DFT results

Compound  Space group  Method  B_0 [GPa]
HfSb₂  Pnnm  DFT-r2SCAN  89
BaMn₂Se₃  Cmcm  r2SCAN+rVV10  48
Fe₃OF₅  C2/m  r2SCAN+U  121
CaCrCuAs₂  I4̄m2  DFT-r2SCAN  63
K2HfBr2Cl4  C2/m  r2SCAN+rVV10  16
BaGd₂O₄  Fd3̄m  DFT-r2SCAN  107
MnVTe₄  P2/m  r2SCAN+rVV10  36
CrNiRuAl  F-43m  DFT-r2SCAN  206
Mg3HfAu4  P4/mmm  DFT-r2SCAN  101
La₆AsSe₃S₂  C2/m  r2SCAN+rVV10  78
Gd₂SnI₂  P3̄m1  r2SCAN+rVV10  24
AuTe₂I  Pmma  r2SCAN+rVV10  39
MgFeIr₆  P4/mmm  DFT-r2SCAN  279
LaHTe  P6̄m2  DFT-r2SCAN  64
CaIr₄Sb₁₂  Im3̄  DFT-r2SCAN  102
BaRuO5  R-3c  DFT-r2SCAN  36
Y₂Cu₂O₂TeS  P4mm  DFT-r2SCAN  90
Sr(AsF₆)F  P1̄  DFT-r2SCAN  34
TmWO₄Br  P1̄  DFT-r2SCAN  64
Ca₃LaSi₈  P4̄m2  DFT-r2SCAN  70
Ni8P  I4/mmm  DFT-r2SCAN  219
VRh₄Zn₂In  P4/mmm  DFT-r2SCAN  204
SrB₂O₄  P2₁/c  DFT-r2SCAN  117
TiPt₃Cu₂  Cmmm  DFT-r2SCAN  221